Simulation summary

crystal; symmetry; system; theory; remark; result
ZrPd3Ge3Si; Pm; neutral Zr-site vacancy, 32-atom cell; DFT-HSE06; -; density of states within about 0.4 eV of the Fermi level 0.358 states/eV per atom
In9GaSnPb; Pmm2; -; DFT-r2SCAN; doubtful: the k-mesh, or the interpolation on it, may be too coarse; density of states within about 0.4 eV of the Fermi level 0.389 states/eV per atom
Mg3Zr2; R-3m; Cd substituting for Mg (next to 9 Mg and 3 Zr), 3.7% Cd; r2SCAN+SOC; -; density of states within about 0.4 eV of the Fermi level 0.705 states/eV per atom
Y5HfN6(010); C2/m; 10.1 Å film; DFT-r2SCAN; -; surface energy 2.2 J/m2
VTaO4; C2/m; -; DFT-HSE06; -; "computed widest gap near the Fermi level 2.934 eV; computed gap between filled and empty levels 2.934 eV; largest spin moment on one atom 1.600 μB"
Ti2NbCu12; I4/m; -; DFT-r2SCAN; -; "density 8.425 g/cm³; mean distance to the nearest neighbour 2.523 Å; lattice constant a 5.727 Å; lattice constant c 11.43 Å; mean distance from Nb to its 12 nearest neighbours 2.632 Å; mean distance from Ti to its 12 nearest neighbours 2.608 Å"
ZrCuGa; Pnma; Fe substituting for Cu, 1 in 8; DFT (LDA); -; density of states within about 0.4 eV of the Fermi level 0.671 states/eV per atom
MgPtAgGa(110); F-43m; 4.5 Å film; MS-PBEl; doubtful; density of states within about 0.2 eV of the Fermi level 0.542 states/eV per atom
Rh5Co(10-10); P-3m1; 6.9 Å film; r2SCAN+rVV10; doubtful; net magnetic moment 0.5 μB/atom
Li2Nb2Se3S; P3m1; -; HISS; -; computed band gap 1.1 eV
CsRbLiCdF6; F-43m; -; DFT-PBEsol; -; bulk modulus 41 GPa
cubic potassium tantalum oxide; -; Co incorporated on the Ta sublattice, 1 in 8; PBEsol+SOC; doubtful: the moment doesn't fit the electron count, so bands are partly filled on this k-mesh; "net spin moment of the cell 3.09 μB; largest spin moment on one atom 1.822 μB; largest orbital moment on one atom, in size 0.076 μB"